DFT results

crystal & system & theory & remark & result \\
\hline
O-deficient, Ba-doped monoclinic Hf₀.₅Zr₀.₅O₂ (P21/c), 6.25% of cation sites holding Ba and 3.12% of O sites empty for charge neutrality & coherent with the (111) plane of the polar phase at +2% biaxial strain, in its own most stable orientation, one SQS supercell (Hf₁₅Zr₁₅Ba₂O₆₂) & r²SCAN+rVV10 & not checked against measurements & mean static permittivity (at fixed strain) 19.8; static permittivity normal to the film (at fixed strain, with its long axis at about 55° to the film's normal, its twofold axis at about 55° to the film's normal and the normal within its obtuse angle) 20.9; mean optical permittivity 4.81; lowest principal static permittivity (at fixed strain) 16.8; middle principal static permittivity (at fixed strain) 21.1; highest principal static permittivity (at fixed strain) 21.6 \\
rutile-phase TiO₂ doped substitutionally with 2 Ga in place of Ti and interstitially with 2 H per 8 formula units & most stable of the configurations considered, sp. gr. P1, a ≤ b (ideal rutile axes), single domain at 0 K, cell fixed at its stress-free shape and volume & r²SCAN+rVV10 with PBEsol's Born charges and ε∞ & this method missed its lab check; undoped rutile TiO2 comes out much too soft & mean static permittivity 60.6; static permittivity along a 46.4; static permittivity along b 50.9; static permittivity along c 84.4 \\
tetragonal (P42/nmc) HfO₂ with uncompensated O vacancies on 3.12% of the O sites & in-plane lattice fixed to that of the (001)-oriented polar phase under -2% biaxial strain, own lowest-energy orientation, Hf₃₂O₆₂ supercell & DFT (PBEsol) & the same calculation in r2SCAN+rVV10 missed its lab check; functionals disagree widely & mean static permittivity (at fixed strain) 79.0; static permittivity normal to the film (at fixed strain, with its fourfold axis along the film's normal) 18.3; lowest principal static permittivity (at fixed strain) 18.3; middle principal static permittivity (at fixed strain) 86.3; highest principal static permittivity (at fixed strain) 132.4 \\
O-deficient, Ba-doped monoclinic ZrO₂ (P21/c), 6.25% of cation sites holding Ba and 3.12% of O sites empty for charge neutrality & zero external stress, random alloy modelled by one Zr₃₀Ba₂O₆₂ SQS & DFT (LDA) & - & mean static permittivity (at fixed strain) 19.9; lowest principal static permittivity (at fixed strain) 16.5; middle principal static permittivity (at fixed strain) 21.3; highest principal static permittivity (at fixed strain) 21.9 \\
ZrO₂:Ta,N (P21/c monoclinic) with 12.5% cation-site Ta and 6.25% anion-site N & zero external stress, random alloy modelled by one Zr₂₈Ta₄O₆₀N₄ SQS & hybrid DFT (HSE06) & - & mean static permittivity (at fixed strain) 20.5; lowest principal static permittivity (at fixed strain) 16.9; middle principal static permittivity (at fixed strain) 21.9; highest principal static permittivity (at fixed strain) 22.7 \\
tetragonal (P42/nmc) ZrO₂ with uncompensated O vacancies on 4.69% of the O sites & Zr₃₂O₆₁ supercell, zero stress & DFT (PBEsol) & the same calculation in r2SCAN+rVV10 missed its lab check & mean static permittivity (at fixed strain) 50.3; lowest principal static permittivity (at fixed strain) 20.4; middle principal static permittivity (at fixed strain) 63.3; highest principal static permittivity (at fixed strain) 67.3 \\
baddeleyite-type (P21/c) ZrO₂ with 3.12% of O sites left empty and no charge compensation of the vacancies & Zr₃₂O₆₂ supercell, zero stress & DFT (r2SCAN) & not checked against measurements & mean static permittivity (at fixed strain) 20.4; mean optical permittivity 5.46; lowest principal static permittivity (at fixed strain) 16.6; middle principal static permittivity (at fixed strain) 21.4; highest principal static permittivity (at fixed strain) 23.1 \\
tetragonal (P42/nmc) Hf₀.₅Zr₀.₅O₂:Sm with Sm at a cation-site fraction of 12.5% and compensating V_O at an O-site fraction of 3.12% & zero external stress, random alloy modelled by one Hf₁₄Zr₁₄Sm₄O₆₂ SQS & DFT (PBEsol) & the same calculation in r2SCAN+rVV10 missed its lab check; the tetragonal cell is distorted, and is tetragonal only on average; nearer to cubic than to tetragonal & mean static permittivity (at fixed strain) 32.7; lowest principal static permittivity (at fixed strain) 27.3; middle principal static permittivity (at fixed strain) 32.6; highest principal static permittivity (at fixed strain) 38.0 \\
O-deficient, Co-doped monoclinic HfO₂ (P21/c), 3.12% of cation sites holding Co and 1.56% of O sites empty for charge neutrality & zero external stress, random alloy modelled by one Hf₃₁CoO₆₃ SQS & hybrid DFT (HSE06) & - & mean static permittivity (at fixed strain) 16.7; lowest principal static permittivity (at fixed strain) 14.3; middle principal static permittivity (at fixed strain) 17.4; highest principal static permittivity (at fixed strain) 18.6 \\
tetragonal (P42/nmc) ZrO₂:Be with Be at a cation-site fraction of 3.12% and compensating V_O at an O-site fraction of 1.56% & coherent with the (111) plane of the polar phase at 0% biaxial strain, in its own most stable orientation, one SQS supercell (Zr₃₁BeO₆₃) & DFT (LDA) & the same calculation in r2SCAN+rVV10 missed its lab check & mean static permittivity (at fixed strain) 37.0; static permittivity normal to the film (at fixed strain, with its fourfold axis at about 55° to the film's normal) 33.1; lowest principal static permittivity (at fixed strain) 21.3; middle principal static permittivity (at fixed strain) 40.4; highest principal static permittivity (at fixed strain) 49.4 \\
polar orthorhombic (Pca21) ZrO2 with Er on 6.25% of the cation sites and compensating vacancies on 1.56% of the O sites & (111) film at -2% biaxial strain, one quasi-random Zr30Er2O63 cell & DFT (r2SCAN) & not checked against measurements & mean static permittivity (at fixed strain) 25.0; static permittivity normal to the film (at fixed strain) 25.5; mean optical permittivity 4.96; static permittivity along the long axis a (at fixed strain) 20.6; static permittivity along b (at fixed strain) 25.6; static permittivity along the polar axis c (at fixed strain) 28.7 \\
P-doped t-Hf₀.₅Zr₀.₅O₂ (P42/nmc) with 12.5% of cation sites substituted and 3.12% of cation sites vacant for charge compensation & zero external stress, random alloy modelled by one Zr₁₄Hf₁₃P₄O₆₄ SQS & DFT (r2SCAN) & the same calculation in r2SCAN+rVV10 missed its lab check; the tetragonal cell is distorted, and is tetragonal only on average & mean static permittivity (at fixed strain) 28.0; lowest principal static permittivity (at fixed strain) 20.1; middle principal static permittivity (at fixed strain) 30.7; highest principal static permittivity (at fixed strain) 33.1 \\
tetragonal (P42/nmc) Hf0.5Zr0.5O2 with Y on 6.25% of the cation sites, Ga on 6.25% of the cation sites and compensating vacancies on 3.12% of the O sites & stress-free, one quasi-random Hf14Zr14Y2Ga2O62 cell & DFT (PBEsol) & the same calculation in r2SCAN+rVV10 missed its lab check; the tetragonal cell is distorted, and is tetragonal only on average; the cell is held, and may deform if free & mean static permittivity (at fixed strain) 43.7; lowest principal static permittivity (at fixed strain) 23.3; middle principal static permittivity (at fixed strain) 46.2; highest principal static permittivity (at fixed strain) 61.5 \\
Pca2_1 HfO₂:(Al,Ce) with 6.25% Al and 3.12% Ce on the cation sublattice and 1.56% charge-compensating V_O on the O sublattice & zero external stress, random alloy modelled by one Hf₂₉Al₂CeO₆₃ SQS & DFT (LDA) & - & mean static permittivity (at fixed strain) 23.1; static permittivity along the long axis a (at fixed strain) 19.7; static permittivity along b (at fixed strain) 24.8; static permittivity along the polar axis c (at fixed strain) 24.7 \\
tetragonal (P42/nmc) Hf0.5Zr0.5O2 with Nb on 6.25% of the cation sites and N on 3.12% of the anion sites & stress-free, one quasi-random Hf15Zr15Nb2O62N2 cell & DFT (LDA) & the same calculation in r2SCAN+rVV10 missed its lab check; functionals disagree widely & mean static permittivity (at fixed strain) 47.6; lowest principal static permittivity (at fixed strain) 19.8; middle principal static permittivity (at fixed strain) 58.4; highest principal static permittivity (at fixed strain) 64.4 \\
tetragonal P42/nmc ZrO₂ with Gd substituting 6.25% of the cation sites and F substituting 3.12% of the anion sites & zero external stress, random alloy modelled by one Zr₃₀Gd₂O₆₂F₂ SQS & r²SCAN+rVV10 & this method missed its lab check & mean static permittivity (at fixed strain) 44.9; lowest principal static permittivity (at fixed strain) 19.4; middle principal static permittivity (at fixed strain) 56.0; highest principal static permittivity (at fixed strain) 59.3 \\
tetragonal (P42/nmc) HfO₂:Mn with Mn at a cation-site fraction of 6.25% and compensating V_O at an O-site fraction of 3.12% & zero external stress, random alloy modelled by one Hf₃₀Mn₂O₆₂ SQS & hybrid DFT (HSE06) & the same calculation in r2SCAN+rVV10 missed its lab check; the tetragonal cell is distorted, and is tetragonal only on average & mean static permittivity (at fixed strain) 27.6; lowest principal static permittivity (at fixed strain) 22.2; middle principal static permittivity (at fixed strain) 26.4; highest principal static permittivity (at fixed strain) 34.1 \\
rutile TiO2 & (100) film at -2% biaxial strain, space group Pnnm, the ideal rutile cell's axes, single domain at 0 K and fixed strain & DFT (PBEsol) & the same calculation in r2SCAN+rVV10 missed its lab check; undoped rutile TiO2 comes out much too soft & mean static permittivity 260; static permittivity normal to the film 312; static permittivity along a 312; static permittivity along b 161; static permittivity along c 308 \\
O-deficient, Ca-doped monoclinic Hf₀.₅Zr₀.₅O₂ (P21/c), 3.12% of cation sites holding Ca and 1.56% of O sites empty for charge neutrality & coherent with the (001) plane of the polar phase at -3% biaxial strain, in its own most stable orientation, one SQS supercell (Zr₁₆Hf₁₅CaO₆₃) & DFT (PBEsol) & not checked against measurements & mean static permittivity (at fixed strain) 18.1; static permittivity normal to the film (at fixed strain, with its long axis along the film's normal and its twofold axis in the film's plane) 15.6; mean optical permittivity 5.12; lowest principal static permittivity (at fixed strain) 15.4; middle principal static permittivity (at fixed strain) 18.9; highest principal static permittivity (at fixed strain) 19.9 \\
O-deficient, Ga-doped monoclinic Hf₀.₅Zr₀.₅O₂ (P21/c), 6.25% of cation sites holding Ga and 1.56% of O sites empty for charge neutrality & coherent with the (001) plane of the polar phase at +3% biaxial strain, in its own most stable orientation, one SQS supercell (Hf₁₅Zr₁₅Ga₂O₆₃) & r²SCAN+rVV10 & not checked against measurements & mean static permittivity (at fixed strain) 18.7; static permittivity normal to the film (at fixed strain, with its long axis in the film's plane and its twofold axis in the film's plane) 20.4; mean optical permittivity 4.65; lowest principal static permittivity (at fixed strain) 16.0; middle principal static permittivity (at fixed strain) 19.3; highest principal static permittivity (at fixed strain) 20.8 \\
yttrium and tantalum co-doped tetragonal-phase HfO₂ (P42/nmc), at 6.25% and 6.25% of cation sites, respectively & coherent with the (001) plane of the polar phase at -2% biaxial strain, in its own most stable orientation, one SQS supercell (Hf₂₈Y₂Ta₂O₆₄) & DFT (LDA) & the same calculation in r2SCAN+rVV10 missed its lab check; the tetragonal cell is distorted, and is tetragonal only on average & mean static permittivity (at fixed strain) 33.0; static permittivity normal to the film (at fixed strain, with its fourfold axis along the film's normal) 19.9; lowest principal static permittivity (at fixed strain) 19.6; middle principal static permittivity (at fixed strain) 34.7; highest principal static permittivity (at fixed strain) 44.8 \\
rutile-phase TiO₂ with 1 substitutional Hf on the Ti sublattice per 8-formula-unit supercell & (101)-oriented film fully strained on IrO₂, P1̄ symmetry, axes of the ideal rutile cell, monodomain at 0 K and fixed strain & DFT (PBEsol) & the same calculation in r2SCAN+rVV10 missed its lab check; a very soft mode makes the permittivity uncertain normal to the film; for one orientation of the dopants; undoped rutile TiO2 comes out much too soft & mean static permittivity 243; static permittivity normal to the film 446; static permittivity along a 224; static permittivity along b 138; static permittivity along c 367 \\
perovskite SrTiO₃ with 2 substitutional Na_Sr and 1 V_O in 4 formula units & most stable configuration found, fully relaxed cell, monoclinic Cm, pseudocubic a ≤ b ≤ c, monodomain, constant strain, T = 0 K & DFT (PBEsol) & the same calculation in r2SCAN+rVV10 missed its lab check; omits the quantum motion that keeps real SrTiO3 non-polar & mean static permittivity 28.4; static permittivity along a 44.9; static permittivity along b 20.5; static permittivity along c 19.7 \\
monoclinic (P21/c) ZrO2 with Y on 6.25% of the cation sites and compensating vacancies on 1.56% of the O sites & clamped to the polar phase's (111) plane at +3% biaxial strain, in its own lowest orientation, one quasi-random Zr30Y2O63 cell & DFT (r2SCAN) & not checked against measurements & mean static permittivity (at fixed strain) 21.3; static permittivity normal to the film (at fixed strain, with its long axis at about 55° to the film's normal, its twofold axis at about 55° to the film's normal and the normal within its obtuse angle) 21.3; mean optical permittivity 4.87; lowest principal static permittivity (at fixed strain) 17.8; middle principal static permittivity (at fixed strain) 22.3; highest principal static permittivity (at fixed strain) 23.9 \\
P21/c monoclinic phase of ZrO₂ with Ce dopants occupying 12.5% of cation sites & coherent with the (001) plane of the polar phase at -2% biaxial strain, in its own most stable orientation, one SQS supercell (Zr₂₈Ce₄O₆₄) & DFT (PBEsol) & not checked against measurements; the monoclinic phase is strongly distorted & mean static permittivity (at fixed strain) 22.3; static permittivity normal to the film (at fixed strain, with its long axis along the film's normal and its twofold axis in the film's plane) 20.5; mean optical permittivity 5.59; lowest principal static permittivity (at fixed strain) 20.3; middle principal static permittivity (at fixed strain) 21.0; highest principal static permittivity (at fixed strain) 25.7 \\
tetragonal (P42/nmc) HfO2 with Ta on 12.5% of the cation sites and N on 6.25% of the anion sites & stress-free, one quasi-random Hf28Ta4O60N4 cell & hybrid DFT (HSE06) & the same calculation in r2SCAN+rVV10 missed its lab check; the tetragonal cell is distorted, and is tetragonal only on average & mean static permittivity (at fixed strain) 28.6; lowest principal static permittivity (at fixed strain) 19.1; middle principal static permittivity (at fixed strain) 27.1; highest principal static permittivity (at fixed strain) 39.6 \\
Y,Ge-codoped m-ZrO₂ (P21/c), 6.25% Y and 3.12% Ge per cation site, compensating V_O on 1.56% of O sites & zero external stress, random alloy modelled by one Zr₂₉Y₂GeO₆₃ SQS & DFT (LDA) & - & mean static permittivity (at fixed strain) 19.0; lowest principal static permittivity (at fixed strain) 15.9; middle principal static permittivity (at fixed strain) 19.7; highest principal static permittivity (at fixed strain) 21.3 \\
tetragonal (P42/nmc) HfO₂ doped with 6.25 at.% Si (cation basis) & coherent with the (001) plane of the polar phase at -1% biaxial strain, in its own most stable orientation, one SQS supercell (Hf₃₀Si₂O₆₄) & DFT (LDA) & the same calculation in r2SCAN+rVV10 missed its lab check; the tetragonal cell is distorted, and is tetragonal only on average & mean static permittivity (at fixed strain) 30.8; static permittivity normal to the film (at fixed strain, with its fourfold axis in the film's plane) 33.4; lowest principal static permittivity (at fixed strain) 19.0; middle principal static permittivity (at fixed strain) 33.3; highest principal static permittivity (at fixed strain) 40.2 \\
polar Pca2₁ phase of ZrO₂ with 3.12 cat.% Ba and compensating vacancies on 1.56% of O sites & film orientation (001), -3% biaxial strain, Zr₃₁BaO₆₃ simulation cell, one quasi-random structure & r²SCAN+rVV10 & not checked against measurements & mean static permittivity (at fixed strain) 23.3; static permittivity normal to the film (at fixed strain) 27.3; mean optical permittivity 5.06; static permittivity along the long axis a (at fixed strain) 19.8; static permittivity along b (at fixed strain) 22.8; static permittivity along the polar axis c (at fixed strain) 27.3 \\
tetragonal (P42/nmc) ZrO2 with Nd on 18.8% of the cation sites and compensating vacancies on 4.69% of the O sites & stress-free, one quasi-random Zr26Nd6O61 cell & DFT (LDA) & the same calculation in r2SCAN+rVV10 missed its lab check; the tetragonal cell is distorted, and is tetragonal only on average; nearer to cubic than to tetragonal & mean static permittivity (at fixed strain) 38.9; lowest principal static permittivity (at fixed strain) 27.9; middle principal static permittivity (at fixed strain) 31.4; highest principal static permittivity (at fixed strain) 57.4 \\
polar orthorhombic (Pca21) HfO2 with Y on 6.25% of the cation sites and compensating vacancies on 1.56% of the O sites & (111) film at 0% biaxial strain, one quasi-random Hf30Y2O63 cell & DFT (LDA) & not checked against measurements & mean static permittivity (at fixed strain) 21.2; static permittivity normal to the film (at fixed strain) 21.0; mean optical permittivity 5.09; static permittivity along the long axis a (at fixed strain) 18.9; static permittivity along b (at fixed strain) 23.0; static permittivity along the polar axis c (at fixed strain) 21.8 \\
Sc,Ta-codoped polar orthorhombic Hf₀.₅Zr₀.₅O₂ (Pca2₁) with 6.25% Sc and 6.25% Ta on the cation sites & zero external stress, random alloy modelled by one Hf₁₄Zr₁₄Sc₂Ta₂O₆₄ SQS & DFT (PBEsol) & - & mean static permittivity (at fixed strain) 24.6; static permittivity along the long axis a (at fixed strain) 21.7; static permittivity along b (at fixed strain) 27.2; static permittivity along the polar axis c (at fixed strain) 25.0 \\